bare W(110), WCl5 adsorbed on a full inhibitor layer of aniline (bound by aniline → C6H6N* + ½ H2; 2.7 per nm²), less one molecule per cell,, 1.48 nm² cell by transition-state theory on r2SCAN+rVV10 (remark: not checked against measurements; with estimated vibrations) => Arrhenius desorption activation energy of the intact molecule at 400 °C 4.89 eV, log₁₀ of the Arrhenius prefactor for desorption of the intact molecule, in s⁻¹, at 400 °C 17.6, common logarithm of k_des in s⁻¹ for the molecularly adsorbed species leaving intact at 250 °C -29.5, common logarithm of k_des in s⁻¹ for the molecularly adsorbed species leaving intact at 400 °C -19.0, common logarithm of k_des in s⁻¹ for the molecularly adsorbed species leaving intact at 550 °C -12.4
amorphous HfO₂ surface bearing 6.7 OH groups per nm², (cyclopentadienyl)indium adsorbed on a full inhibitor layer of (dimethylamino)trimethylsilane (bound by SiMe3(NMe2) + H* → SiC3H9* + C2H7N; 2.5 per nm²), A = 1.19 nm² per cell by transition-state theory on optB88-vdW//r2SCAN+rVV10 (remark: not checked against measurements; one patch of a glass that a learned potential made; with estimated vibrations) => Arrhenius desorption activation energy of the intact molecule at 250 °C 0.70 eV, common logarithm of k_des in s⁻¹ for the molecularly adsorbed species leaving intact at 150 °C 7.8, common logarithm of k_des in s⁻¹ for the molecularly adsorbed species leaving intact at 250 °C 9.4, common logarithm of k_des in s⁻¹ for the molecularly adsorbed species leaving intact at 350 °C 10.5
Ru(0001), with a quarter layer of O in hcp hollows (2×2), tricarbonyl(trimethylenemethane)ruthenium adsorbed on a full inhibitor layer of aniline (bound by aniline → C6H6N* + ½ H2; 4.0 per nm²), less one molecule per cell,, 1.76 nm² cell by transition-state theory on r2SCAN+rVV10 (remark: not checked against measurements; with estimated vibrations) => Arrhenius desorption activation energy of the intact molecule at 250 °C 0.92 eV, log₁₀ of the Arrhenius prefactor for desorption of the intact molecule, in s⁻¹, at 250 °C 17.6, common logarithm of k_des in s⁻¹ for the molecularly adsorbed species leaving intact at 150 °C 6.6, common logarithm of k_des in s⁻¹ for the molecularly adsorbed species leaving intact at 250 °C 8.7, common logarithm of k_des in s⁻¹ for the molecularly adsorbed species leaving intact at 350 °C 10.1
hydroxylated α-cristobalite SiO₂(101) (4.9 single silanols/nm²), methoxo(methyl)bis(methylcyclopentadienyl)hafnium adsorbed, A = 1.63 nm² per cell by transition-state theory on HSE06-D3(BJ)//r2SCAN+rVV10 (remark: not checked against measurements) => Arrhenius desorption activation energy of the intact molecule at 250 °C 1.12 eV, common logarithm of k_des in s⁻¹ for the molecularly adsorbed species leaving intact at 150 °C 6.2, common logarithm of k_des in s⁻¹ for the molecularly adsorbed species leaving intact at 250 °C 8.7, common logarithm of k_des in s⁻¹ for the molecularly adsorbed species leaving intact at 350 °C 10.5, common logarithm of k_des in s⁻¹ for the molecularly adsorbed species leaving intact at 450 °C 11.7
TiN (100), bare, MoCl5 adsorbed on a full inhibitor layer of methanesulfonic acid (bound by MeSO3H → CH3SO3* + ½ H2; 5.6 per nm²), A = 1.78 nm² per cell by transition-state theory on rev-vdW-DF2//r2SCAN+rVV10 (remark: not checked against measurements; the adsorbed precursor is ionized, so this holds only at about one per cell; with estimated vibrations) => Arrhenius desorption activation energy of the intact molecule at 400 °C 0.67 eV, common logarithm of k_des in s⁻¹ for the molecularly adsorbed species leaving intact at 250 °C 10.4, common logarithm of k_des in s⁻¹ for the molecularly adsorbed species leaving intact at 400 °C 11.9, common logarithm of k_des in s⁻¹ for the molecularly adsorbed species leaving intact at 550 °C 12.8